Calculated properties

GAM gives corundum-type V2O3 (R-3c) a density of states within about 0.4 eV of the Fermi energy of 0.714 states/eV per atom, a spin polarization near the Fermi level of 99.28 % and a largest single-site spin moment (m_max) of 1.981 μB. Measurements on V2O3 (R-3c) find an ordered moment of 1.2 μB (for V). vdW-DF3-opt1 gives a Pb dopant on a Ge site (Pb_Ge) (site 1 of 2) in rhombohedral Ge₃Te₄ (R3̄m) (1 in 12) (remark: doubtful: it includes the strain energy of another functional's geometry) a ΔE_sub of -0.06 eV. MACE-MPA-0 (machine-learned potential) predicts that tetragonal Ti₅Se₄ (I4/m) has an atomic volume of 18.5 Å3/atom. HISS gives the (0 1 0) face of monoclinic Au₄Cu₂Zn₃ (C2/m) (7.6 Å film) a calculated VBM–CBM gap of 0.00 eV. PET-MAD-S 1.6 (machine-learned potential) predicts that triclinic Ag₅AuSn₄Sb₄ (P1̄) has an E_f of 0.07 eV/atom. DFT (PBEsol) gives the (1 0 0) face of monoclinic TiTa₂Nb₂ (C2/m) (13.4 Å film) a density of states within about 0.2 eV of the Fermi energy of 1.390 states/eV per atom. vdW-DF-cx gives hexagonal FeAl₆Si₂ (P6̄2m) a density of states within about 0.4 eV of the Fermi energy of 0.371 states/eV per atom. r2SCAN meta-GGA predicts that orthorhombic Ti₆W₃CoNi₂ (Cmmm) (remark: doubtful: the cells may be in different spin or electronic states, so their differences needn't come from the stated change) has a density of states within about 0.4 eV of the Fermi energy of 0.856 states/eV per atom, an arithmetic mean of the Voigt and Reuss shear moduli of 60.45 GPa and a VRH-averaged elastic modulus E of 163.5 GPa. r2SCAN meta-GGA gives a neutral Ni-on-Pd antisite (Ni_Pd) in cubic ScPdNi₄ (F4̄3m) (24-atom cell) a mean radial shift ⟨Δr⟩ of the defect's first neighbours (negative if inward) of -0.025 Å and a largest displacement of a host atom of 0.030 Å. r²SCAN+D3(BJ) gives a neutral missing La atom (v_La) in tetragonal LaCuOTe (P4/nmm) (32-atom cell, from the pure elements) an E_form of 7.93 eV. HSE06 hybrid DFT predicts that a Pb dopant on an In site (Pb_In) in hexagonal Ag₃In (P6₃/mmc) (1 in 6) has a density of states within about 0.4 eV of the Fermi energy of 0.279 states/eV per atom. DFT (PBEsol) predicts that the (101̄1) face of rhombohedral La₂CuAl₆Si₄ (R3̄m) (10.8 Å film) has a surface energy γ of 1.24 J/m^2. DFT (PBEsol) gives a Sn dopant on a Ti site (Sn_Ti) (site 1 of 3) in monoclinic MgTi₅N₆ (C2/m) (1 in 15) a ΔE_sub of 6.30 eV. DFT-LDA predicts that Ca2PdNiAs4 (Pm) has a density of states within about 0.4 eV of the Fermi energy of 0.389 states/eV per atom. HSE06 hybrid DFT predicts that orthorhombic HfZr₅AlAs₂ (Amm2) has an E_f of -0.83 eV/atom. r2SCAN meta-GGA predicts that a neutral missing C atom (v_C) in hexagonal Zr₄InC₂Se (P6̄m2) (32-atom cell) has a mean radial shift ⟨Δr⟩ of the defect's first neighbours (negative if inward) of 0.084 Å and a largest displacement of a host atom of 0.095 Å.